HSE06@PBE gives a sheet of In3GaSe3S [Cm] (2 layers) a VBM depth below vacuum of 6.12 eV.
DFT (r2SCAN) gives a (1 1 0)-oriented surface of orthorhombic SnSeS [Imma] (thickness t = 5.3 Å) a VBM depth below vacuum of 5.94 eV.
DFT (r2SCAN) gives a (1 1 0)-oriented surface of 3C-carborundum (H-passivated thin film, t = 7.7 Å) a VBM depth below vacuum of 5.32 eV.
DFT-PBEsol gives the (11-20) surface of GeSi3C3Sn [R3m] (8.4 Å film) a VBM depth below vacuum of 4.52 eV.
hybrid DFT (HSE06) gives a (10-10) film of Li3LaBi2 (about 12 Å thick, with Ag for the outermost Li) (remark: doubtful: the step to a band edge, which was taken from another method's bands, may not hold here) a VBM depth below vacuum of 4.59 eV.
BLYP gives an isolated sheet of SnZrN2Cl2 a VBM depth below vacuum of 7.04 eV.
DFT-PBE predicts that a (11-20)-oriented surface of trigonal Zn2Ca2S3Se [P3m1] (thickness t = 8.3 Å) has a VBM depth below vacuum of 5.16 eV.
rev-vdW-DF2 predicts that an isolated sheet of hexagonal molybdenum(IV) telluride (thickness of 3 layers) has a VBM depth below vacuum of 4.95 eV. In the lab, MoTe2 (P63/mmc) shows an ionisation energy of 4.9 eV ((0001) face, photoemission).
PBE0@PBE gives a sheet of HfSSe [P3m1] (2 layers) (remark: doubtful: the k-mesh, or the interpolation on it, may be too coarse) a VBM depth below vacuum of 6.48 eV.
DFT-PBEsol gives a (1 0 0)-oriented surface of orthorhombic GeSiO4 [Cmmm] (thickness t = 6.1 Å) a VBM depth below vacuum of 8.21 eV.
DFT-PBE gives a (11-20)-oriented surface of trigonal Y3C2Br [P-3m1] (thickness t = 3.6 Å) a VBM depth below vacuum of 1.21 eV.
DFT-PBEsol gives a (0 1 0)-oriented surface of orthorhombic GaSc2N3 [Immm] (thickness t = 4.5 Å) a VBM depth below vacuum of 3.96 eV.